{"formula": "RbHg2(100)", "sg": "Imma, No. 74", "case": "5.3 Å slab", "xc": "DFT-PBEsol", "density of states within about 0.2 eV of the Fermi level [states/eV per atom]": 0.547}
{"formula": "Li2GeO3", "sg": "Cmc21, No. 36", "case": "Cl_O (4-fold site), 1/18 substitution", "xc": "DFT-PBE", "net spin moment of the cell [μB]": 0.982, "largest spin moment on one atom [μB]": 0.128}
{"formula": "NaIn2", "sg": "P6/mmm", "case": "(10-11) surface, 8.3 Å film", "xc": "PBE+D3", "work function [eV]": 3.26}
{"formula": "hexagonal diamond Si(11-20)", "sg": "P63/mmc, No. 194", "case": "9.5 Å thick hydrogen-passivated film", "xc": "hybrid DFT (HSE06)", "calculated smallest direct gap [eV]": 2.244, "experimental value": "bulk Si (phase not stated): smallest direct gap 3.4 eV (4.2 K, at the Γ point)"}
{"formula": "CsAuI2Cl", "sg": "I4/mmm, No. 139", "xc": "MACE-MPA-0 (machine-learned potential)", "highest zone-centre vibration of the computed cell [cm⁻¹]": 324.9}
{"formula": "InN(110)", "sg": "F-43m, No. 216", "case": "10.6 Å slab", "xc": "MACE-MPA-0 (machine-learned potential)", "surface energy [J/m2]": 1.28}
{"formula": "ZrTiO4", "sg": "Pmma", "case": "(100) surface, 5.8 Å film", "xc": "r2SCAN+D3(BJ)", "ionization potential [eV]": 6.70}
{"formula": "Cr2SbTe(11-20)", "sg": "P-6m2, No. 187", "case": "6.0 Å slab", "xc": "DFT (LDA)", "density of states within about 0.2 eV of the Fermi level [states/eV per atom]": 0.626, "spin polarisation near the Fermi level [%]": 17.39, "largest spin moment on one atom [μB]": 3.255}
{"formula": "Sn2S3Se(110)", "sg": "Imm2, No. 44", "case": "5.2 Å slab", "xc": "PW91", "remark": "doubtful: it includes the strain energy of another functional's geometry", "surface energy [J/m2]": 0.29}
{"formula": "ZrTiN2", "sg": "R-3m", "case": "neutral O interstitial, 28-atom cell, from the pure elements", "xc": "MACE-MPA-0 (machine-learned potential)", "formation energy [eV]": 0.20}
{"formula": "Cd2Ag2AsPO8", "sg": "Amm2", "xc": "DFT (LDA)", "volume [Å³/atom]": 12.5}
{"formula": "AuCuO", "sg": "Cmme, No. 67", "case": "V_O[0], 24-atom supercell, elemental reference states", "xc": "MACE-MPA-0 (machine-learned potential)", "remark": "doubtful: it relaxed to a cell whose proportions differ from the given one's by over 8%", "formation energy [eV]": 1.10}